Ga-Zn-O in the amorphous phase (Ga:Zn at. ratio 1:5), Zn atom (bonded to 4 O; 3.75 Å from the defect) at an O vacancy (charge 0; the missing O was bonded to 4 Zn; nearest metals Zn at 1.3 Å, Zn at 1.7 Å, Zn at 1.8 Å, Zn at 2.9 Å and Zn at 3.5 Å) / LAK on r²SCAN geometries (remark: such values missed their lab check; a learned potential made the glass; the sign means little, as η is near 1) / ⁶⁷Zn quadrupole coupling constant (C_Q): 20.5 MHz
monoclinic P21/c phase of Hf0.5Zr0.5O2 with 3.12 cat.% Si and an uncompensated O-vacancy site fraction of 3.12%, unstressed, disorder represented by a single Zr16Hf15SiO62 quasirandom cell / HSE06 on r²SCAN+rVV10 geometries (remark: not checked against measurements) / theoretical energy gap (counting any defect levels): 1.5 eV
wurtzite (B4) ZnO with a bare (10-10) surface, Cl atom (bonded to 2 Zn of the surface) of reacted BCl3 (split into BCl2 (on O and Zn) and Cl (on Zn)), at a coverage of 0.75/nm² / HSE06 ΔSCF on r²SCAN+rVV10 geometries (remark: not checked against measurements; other products may be lower) / Cl 2p3/2 binding energy minus that of Cl bonded to B in gaseous BCl3: -3.15 eV
Sc- and H-doped o-Hf0.5Zr0.5O2 (Pca2₁), Sc on 6.25% of cation sites and H on 3.12% of anion sites, 0 GPa, one Hf15Zr15Sc2O62H2 quasirandom supercell, spatially uniform +P to −P switching, cross-plane oxygen motion through Pbcm / r²SCAN+rVV10 (remark: this method missed its lab check; real films switch at far lower fields) / ideal coercive field from the steepest point of the switching energy profile, forward: 15.0 MV/cm / E_c (intrinsic, max. path slope, backward): 14.8 MV/cm
monoclinic (P21/c) Hf0.5Zr0.5O2 where La occupies 3.12% of the cation sites and H occupies 1.56% of the anion sites, unstressed, disorder represented by a single Zr16Hf15LaO63H quasirandom cell / GGA-PBEsol (remark: not checked against measurements) / theoretical energy gap (counting any defect levels): 3.7 eV
In-Ga-O in the amorphous phase (In:Ga at. ratio 1:5), O atom (bonded to 3 Ga at 1.87 to 1.88 Å), no defects, quench #3 / r²SCAN (remark: such values missed their lab check; a learned potential made the glass) / NQCC C_Q for ¹⁷O: 6.12 MHz / electric-field-gradient (EFG) asymmetry η: 0.36
(101)-oriented alpha-cristobalite SiO2 with 4.9 Q3 Si-OH surface sites per nm², band of the O-H stretch of hydrogen-bonded OH bonded to Si (the 2nd highest in wavenumber of 3 such; one mode per cell) at the reacting site after the step O-SiMe3* + Sn(NMe2)4 → O-Sn(NMe2)3* + SiMe3(NMe2) (earlier: SiMe3(NMe2) binds at O-H and loses NMe2 as HNMe2), supercell cross-section 1.6 nm² / r²SCAN+rVV10 (remark: not checked against measurements; the product may have lower forms) / absolute IR intensity A per cell (E-field perpendicular to the surface): 280 km/mol
beta-Ga2O3 [C2/m], substitutional Sr on the Ga site (Sr_Ga), Ga site in a shell of 6 O, mean radius 2.00 Å, charge states 0 and -1 with net moments of 1 μB and 0 μB respectively / r²SCAN + one-dimensional multiphonon theory with HSE06 coupling (remark: the same atoms are lower as another defect; such values missed their lab check badly, and real capture can be far faster) / electron capture cross section by direct multiphonon emission at 300 K for the defect in charge state 0: 8.9e-22 cm²